- gaseous NiH(iPr-amd), name: (N,N'-diisopropylacetamidinato)hydridonickel: ωB97M-V//ωB97X-D3(BJ) (remark: the singlet is spin-contaminated, so the true gap may differ much) singlet–triplet electronic energy gap (ES − ET) 0.26 eV